crystal; space group; case; method; remark; result
C2H6 adsorbed on hydroxylated β-Ga2O3(010), with 5.8 terminal OH and 5.8 bridging OH per nm²; -; coverage 0.73 per nm², intact; r²SCAN+rVV10; not checked against measurements; binding energy to the surface (negative if bound) -0.35 eV
HCHO adsorbed on Ru(0001) precovered with 2.0 CH2CHCHCH2 per nm²; -; 1.02 nm² cell; RPBE//rev-vdW-DF2; the same calculation in rev-vdW-DF2 missed its lab check on clean surfaces; "ΔE_ads (negative for stable adsorption) -0.57 eV; weakening of adsorption relative to the clean surface (positive if weaker) 0.02 eV"
otherwise clean InN(10-10); -; "reaction OH* → O* + H* (decomposition of an adsorbed fragment; the group's H moves to a surface N atom that is three or more bonds from its site, and its O atom bonds to a surface In atom that is two bonds from its site) at two bonded surface atoms (In-OH and N-H), 1.61 nm² cell"; HSE06-D3(BJ)//r²SCAN+rVV10; not checked against measurements; "reaction energy 0.42 eV; reaction energy to the product, at the best site found -0.02 eV"
TiSi2; Fddd; dissolved Sb, rich limits set by the pure elements or spontaneous vacancies, ignoring other compounds; PBEsol on r²SCAN geometries; the same calculation in r2SCAN missed its lab check; "activation energy for Si-vacancy-mediated diffusion at equilibrium under Ti-rich conditions, referenced to the most stable site 2.44 eV; activation energy for Si-vacancy-mediated diffusion at equilibrium under Si-rich conditions, referenced to the most stable site 3.45 eV"
amorphous InGaZnO4; -; "In atom (bonded to 5 O; 3.25 Å from the defect) at an O vacancy holding one H (charge -1; as H on metal; the missing O was bonded to 1 Ga and 3 Zn; nearest metals Zn at 1.6 Å, Zn at 1.8 Å, Ga at 1.9 Å, Zn at 2.0 Å and In at 3.4 Å)"; LAK on r²SCAN geometries; "such values missed their lab check, which had only other elements; a learned potential made the glass; metals trap two of the electrons, and in HSE06 such forms are almost never as stable as charge +1"; ¹¹⁵In nuclear quadrupole coupling constant (C_Q) -225 MHz
clean gold (111) surface; -; ordered monolayer of the alcohol C10H5F17O (R-OH → RO* + ½ H2, R = 1H,1H,2H,2H-perfluorodecyl), areal density 3.43 nm⁻², 1-molecule supercell; BEEF-vdW on rev-vdW-DF2 geometries; "this kind of calculation missed its lab check; such changes were mostly too negative; without the herringbone reconstruction"; work function difference (coated minus uncoated) 1.17 eV
reaction AlI3* → AlI2* + I* on Al-terminated θ-CuAl2(001) precovered with 2.2 Me-amd per nm²; -; 1.83 nm² cell, Me-amd: N,N'-dimethylacetamidinate; harmonic transition-state theory on rev-vdW-DF2; "this method missed its lab check on clean surfaces' barriers; the layer has a lower arrangement that the search missed; the layer rearranges into a higher form than its reference, and a lower one may exist; may be too fast, as any rise to the separated fragments isn't counted"; log10 of the probability of reaction per impinging gas molecule at 300 °C, provided the layer does not block it 0.0
clean NiSi(010) (Pnma setting, b the shortest axis); -; N atom (bonded to C and Ta) of intact adsorbed Ta(NtBu)(NEt2)3, coverage 0.44 × 10¹⁴ cm⁻²; r²SCAN ΔSCF on r²SCAN+rVV10 geometries; "not checked against measurements; the thin slab distorts; the surface is metastable, as it has a lower form"; initial-state part of the N 1s shift (relative to N bonded to C and Ta in gaseous Ta(NtBu)(NEt2)3, after adding the adsorbate-free surface's work function) 1.91 eV
β-silicon nitride; -; point defect Pd_Si, charge -3, spin 1/2, about C1 symmetry, nucleus: N with 2 Si at 1.63 to 1.65 Å and 1 Pd at 2.01 Å, 2.01 Å from the atom with the most spin; PBEsol on HSE06 geometries; -; "isotropic hyperfine parameter A_iso of ¹⁴N 7.25 MHz; ¹⁴N anisotropic hyperfine constant b (A∥ = a + 2b) 2.50 MHz; C_Q(¹⁴N) -1.57 MHz; Voronoi spin population of the atom 0.055 electrons"
MgO; Fm-3m; Ga on Mg's site next to Ga on Mg's site, charge +1, spin 1/2, about C2v symmetry; DFT-HSE06; this charge is never the stable one; "total gallium spin population 0.38 electrons; total magnesium spin population 0.10 electrons; total oxygen spin population 0.52 electrons"
RhAl; Pm-3m; La on Al's site, rich limits set by the pure elements or spontaneous vacancies, ignoring other compounds; optB86b-vdW on r²SCAN geometries; not checked against measurements; "solution energy of La under Rh-rich conditions, relative to bulk La 1.25 eV; solution energy of La under Al-rich conditions, relative to bulk La 2.98 eV"
zinc-blende ZnS; -; (Si_Zn + V_Zn) complex, in the most stable geometry along its diffusion pathway; DFT-r2SCAN; not checked against measurements; relaxation volume ΔV_rel of the 0 charge state -8.7 Å^3
amorphous HfF4; -; ligand transfer F* + Zn(CH3)2 → CH3* + ZnF(CH3), which hands CH3 to a top Hf atom (originally bonded to 6 F), 1.39 nm² cell; HSE06-D3(BJ)//r²SCAN+rVV10; "not checked against measurements; one site of one small amorphous model"; "adsorption energy of the unreacted molecule (negative = exothermic) -0.63 eV; reaction energy from the separated reactants to the separated products 1.11 eV; ΔE from separated reactants to adsorbed products, prior to desorption -0.63 eV; product desorption energy 1.75 eV"
zinc-blende ZnSe; F-43m, no. 216; (In_Zn + V_Se) complex, energetically preferred configuration in each charge state; DFT-HSE06; not checked against measurements; "ε(+1/-1) − E_VBM at ΔV/V = -1.5% (hydrostatic) 2.045 eV; ε(+1/-1) − E_VBM at ΔV/V = +1.5% (hydrostatic) 2.170 eV; ε(+1/-1) − E_VBM at +2% (001) biaxial strain, lowest-energy orientation 2.041 eV; (+1/-1) charge transition level above the VBM at +1% strain under uniaxial stress along [110], most favorable defect orientation 2.086 eV"
Al3GaP4; P-43m, no. 215; point defect As_i, chemically ordered alloy; G₀W₀@r²SCAN + r²SCAN relaxation energies; "a charge may not be stable; a lower state may be missing; the guest may have taken a host atom's site; an unsure finite-size correction; not converged with the cell's size; not checked against measurements"; (4+/+) thermodynamic transition level above the valence band edge 0.15 eV
BaTiO3 (perovskite, 8 f.u. cell, 2 Bi in place of Ba, 2 Sc in place of Ti); -; single SQS, zero stress, space group Cm; r²SCAN+rVV10; not checked against measurements; "VBM O fraction 0.98; CBM Ti fraction 0.87; CBM O fraction 0.06; CBM Sc fraction 0.05"
amorphous multicomponent oxide with In, Ga and Zn cations in a mole ratio of 1:2:1; -; O atom (bonded to 1 In, 1 Ga and 1 Zn at 1.80 to 2.14 Å), non-defective cell, melt-quench realization 8; r²SCAN with semicore states; "such values missed their lab check; a learned potential made the glass"; ¹⁷O quadrupole coupling C_Q (eQV_zz/h) 5.36 MHz
wurtzite gallium nitride; -; (Mn_Ga + P_N) complex, charge +1, spin 3/2, about Cs symmetry, nucleus: Ga with 4 N at 1.92 to 1.99 Å, 2.92 Å from the atom with the most spin; r²SCAN on HSE06 geometries; "the isotropic part lacks core polarization; in a test radical the isotropic part was over 25% off the all-electron value"; "isotropic hyperfine parameter a(⁶⁹Ga) 20.7 MHz; ⁶⁹Ga anisotropic hyperfine parameter b (A∥ = a + 2b) 1.19 MHz"
zirconium disilicide; Cmcm, no. 63; fluorine interstitial migration; RPBE on rescaled r²SCAN geometries; not checked against measurements; "migration barrier for 3D diffusion without ZPE correction 1.29 eV; ZPE-corrected 3D migration barrier (ZPE from r2SCAN) 1.27 eV"
AlP:Si (F-43m, N_Si = 3.8×10²⁰ cm⁻³, 1.56% of P sites); -; ordered neutral dopants, r2SCAN lattice parameters of the pristine host, site symmetry -43m, spin-orbit coupling neglected; TASK on r²SCAN geometries; "not checked against measurements; another form is close in energy, and other methods may prefer it; its carriers are neither clearly free nor bound"; "magnetic moment per dopant atom 1 μ_B; μ(Si) 0.15 μ_B; magnetic moment on the neighbours of Si 0.07 μ_B"
CH2NH adsorbed on the ZrAl3(110) surface, D0₂₃ structure, Al-terminated; -; -; optB88-vdW//rev-vdW-DF2; the same calculation in rev-vdW-DF2 missed its lab check on binding energies; "harmonic free energy of adsorption at 10 Pa and 200 °C -0.50 eV; harmonic free energy of adsorption at 10 Pa and 300 °C -0.22 eV; harmonic free energy of adsorption at 10 Pa and 400 °C 0.04 eV"
tantalum; Im-3m, no. 229; Mg on Ta's site at the 1/2⟨111⟩ 71° mixed dislocation, b = 1/2⟨111⟩, ξ ∥ ⟨111⟩, (110) glide plane, defect repeated periodically every 8.5 Å along the line; r²SCAN on PBEsol geometries; this method missed its lab check; E_b to the dislocation, positive if attractive 0.24 eV
TaN; P-62m; Rh on N's site; RPBE on r²SCAN geometries; "not checked against measurements; may not be converged with the cell's size"; Rh impurity formation energy, referenced to bulk Rh and N2 6.59 eV
W-doped InGaZnO4 (R3m, 4% of Zn sites, 4.9×10²⁰ cm⁻³); -; Ga and Zn separated into different layers, periodic neutral dopants, undoped r2SCAN lattice parameters, site sym. 3m, w/o SOC; DFT-r2SCAN; not checked against measurements; "mean energy of the lowest W d minority-channel level in the conduction band above the VB edge 4.22 eV; bottom of the lowest-lying minority-spin tungsten d band in the conduction band above the valence-band edge 4.15 eV; top of the lowest W d level in the minority-spin channel of the conduction band above the valence band maximum 4.33 eV; percent occupancy of the lowest minority-spin W d resonant level in the conduction band 0.0 %; share on W of the lowest minority-spin W d level in the conduction band 53 %"